First-principles data

| Crystal | Symmetry | Method | Result |
|---|---|---|---|
| Y3CuAl3Si2 | P-62m | r2SCAN | highest Γ-point phonon frequency without LO–TO splitting 312 cm⁻¹; lowest optic-mode frequency ω_opt,min 125 cm⁻¹; rms vibrational wavenumber 215.5 cm⁻¹ |
| Al4CO4 (aluminium tetraoxycarbide) | Cmc2_1 | r²SCAN+rVV10 | highest Γ-point phonon frequency without LO–TO splitting 923 cm⁻¹; phonon frequency ω of the strongest Raman-active mode with 120 < ω < 400 cm⁻¹ 185 cm⁻¹; Raman scattering efficiency of the strongest peak in the 120–400 cm⁻¹ range 16.2 10⁻⁹ per cm and steradian; area of the dominant Raman band in the 120–400 cm⁻¹ window normalised to the whole-spectrum area 20 %; Raman efficiency summed over all non-longitudinal modes between 120 and 400 cm⁻¹ 35.5 10⁻⁹ per cm and steradian |
| Rb2Pt(CN)4 | Imma | r2SCAN | highest Γ-point phonon frequency without LO–TO splitting 2220 cm⁻¹; Raman scattering efficiency of the strongest peak in the 700–1400 cm⁻¹ range 0.0 10⁻⁹ per cm and steradian; Raman efficiency summed over all non-longitudinal modes between 700 and 1400 cm⁻¹ 0.0 10⁻⁹ per cm and steradian |
| CaBe13 intermetallic | Fm-3c | r2SCAN | highest Γ-point phonon frequency without LO–TO splitting 717 cm⁻¹; lowest optic-mode frequency ω_opt,min 217 cm⁻¹; rms vibrational wavenumber 505 cm⁻¹ |